We ran HISS on iron in an interstitial position (Fe_i) in low quartz (O2Si) (net spin moment: 3 μB for charge +1, 4 μB for charge 0, metastable defect configuration for charge 0) (remark: from an extrapolated curve; such values missed their lab check) and found that its reorganization energy in charge state 0, from the optimized geometry of charge state +1 is 2.47 eV and its dimensionless Huang–Rhys coupling constant S for the defect relaxing in charge state 0 from its charge +1 geometry is 73.

When a hafnium vacancy (V_Hf) in orthorhombic HfO2 [Pca21, no. 29] (net spin moment: 0 μB for charge -2, 1 μB for charge -3, metastable defect configuration for charge -2) is calculated with r2SCAN meta-GGA (remark: a lower electronic state was found; one charge is never the lowest (negative U); such values missed their lab check), the reorganization energy in charge state -2, from the optimized geometry of charge state -3 is 1.07 eV, the dimensionless Huang–Rhys coupling constant S for the defect relaxing in charge state -2 from its charge -3 geometry is 22, the energy of the effective phonon mode at charge -2, 1D configuration coordinate for the -2/-3 transition is 43 meV and the energy of the effective phonon mode at charge -3, 1D configuration coordinate for the -2/-3 transition is 27 meV.

When a substitutional cobalt atom (Co_Si) in Si (total magnetization (μB): 1 for q = 0, 2 for q = -1) is calculated with DD-r²SCAN (remark: may be a broken-symmetry spin state; such values missed their lab check), the reorganization energy in charge state 0, from the optimized geometry of charge state -1 is 0.12 eV, the dimensionless Huang–Rhys coupling constant S for the defect relaxing in charge state 0 from its charge -1 geometry is 5.9, the energy of the effective phonon mode at charge 0, 1D configuration coordinate for the 0/-1 transition is 20 meV, the reorganization energy in charge state -1, from the optimized geometry of charge state 0 is 0.12 eV, the dimensionless Huang–Rhys coupling constant S for the defect relaxing in charge state -1 from its charge 0 geometry is 6.2 and the energy of the effective phonon mode at charge -1, 1D configuration coordinate for the 0/-1 transition is 19 meV.

We ran r2SCAN meta-GGA on an iron dopant on a gallium site (Fe_Ga) in monoclinic GaInO4Zn [P2/m, no. 10] (no cation disorder, net spin moment per supercell 4 μB in charge state +1 and 5 μB in charge state 0) (remark: from an extrapolated curve; such values missed their lab check) and found that its reorganization energy in charge state +1, from the optimized geometry of charge state 0 is 0.78 eV and its dimensionless Huang–Rhys coupling constant S for the defect relaxing in charge state +1 from its charge 0 geometry is 16.

When a lead dopant on a silicon site (Pb_Si) in β-N4Si3 (total magnetization (μB): 0 for q = 0, 1 for q = -1) is calculated with HSE06 hybrid DFT (remark: one charge is never the lowest (negative U); such values missed their lab check), the reorganization energy in charge state 0, from the optimized geometry of charge state -1 is 1.01 eV, the dimensionless Huang–Rhys coupling constant S for the defect relaxing in charge state 0 from its charge -1 geometry is 18, the energy of the effective phonon mode at charge 0, 1D configuration coordinate for the 0/-1 transition is 49 meV, the reorganization energy in charge state -1, from the optimized geometry of charge state 0 is 0.95 eV, the dimensionless Huang–Rhys coupling constant S for the defect relaxing in charge state -1 from its charge 0 geometry is 18 and the energy of the effective phonon mode at charge -1, 1D configuration coordinate for the 0/-1 transition is 44 meV.

When a boron–vacancy defect pair (B_Si–V_C) in 4H-CSi [P63mc, no. 186] (hk configuration, C(h) and Si(k) sites, total magnetic moment 1 μ_B for q = 0 and 0 μ_B for q = -1) is calculated with r2SCAN meta-GGA (remark: such values missed their lab check), the reorganization energy in charge state 0, from the optimized geometry of charge state -1 is 0.49 eV, the dimensionless Huang–Rhys coupling constant S for the defect relaxing in charge state 0 from its charge -1 geometry is 13, the energy of the effective phonon mode at charge 0, 1D configuration coordinate for the 0/-1 transition is 32 meV, the reorganization energy in charge state -1, from the optimized geometry of charge state 0 is 0.35 eV, the dimensionless Huang–Rhys coupling constant S for the defect relaxing in charge state -1 from its charge 0 geometry is 8.6 and the energy of the effective phonon mode at charge -1, 1D configuration coordinate for the 0/-1 transition is 33 meV.